Computed values

V3GeN (Cmcm, No. 63) | r²SCAN | calculated energy gap: 0.00 eV
Zr3Te2 (I4/mmm) | rev-vdW-DF2 | DOS within ~0.2 eV of E_F: 0.624 states/eV per atom | isotropic shear modulus μ (Hill approximation): 37.81 GPa | E_VRH: 91.12 GPa | C11: 136.2 GPa | C12: 70.03 GPa | C13: 20.80 GPa
CoV (Pm-3m, No. 221), +1% axial strain along [110] at fixed cross-section | GGA-PBEsol | DOS within ~0.2 eV of E_F: 1.079 states/eV per atom | Fermi velocity averaged over the Fermi surface: 2.553 10⁵ m/s | spin polarization near E_F: 68.33 % | largest local magnetic moment (spin contribution): 1.187 Bohr magnetons | magnetocrystalline anisotropy energy (positive for an easy axis): 0.001 meV atom⁻¹ | magnetocrystalline anisotropy energy per unit volume (positive values favor an easy axis): 0.010 MJ/m³
LiCdCl3 (Cmc2_1, No. 36) | vdW-DF3-opt1 (remark: doubtful: it includes the strain energy of another functional's geometry) | ΔE_f: -1.52 eV atom⁻¹
La2SbBr2 (P-3m1) | SG4 (remark: doubtful: it includes the strain energy of another functional's geometry) | ΔE_f: -1.66 eV atom⁻¹
HfPd2Te3Se3 (P3m1) | GGA-PBEsol | ΔE_f: -0.56 eV atom⁻¹
Ti3Ga4 (Immm, No. 71) | r²SCAN | lattice parameter along the a axis: 3.071 Å | b lattice parameter: 4.072 Å | lattice parameter c: 17.61 Å | ρ: 6.370 g/cm^3 | average nearest-neighbor distance ⟨d_NN⟩: 2.557 Å | minimum first-shell distance around Ga: 2.407 Å
HfNi2Si2 (I4/mmm, No. 139), uniaxial strain ε = -0.5% along [110] | HSE | DOS within ~0.2 eV of E_F: 0.321 states/eV per atom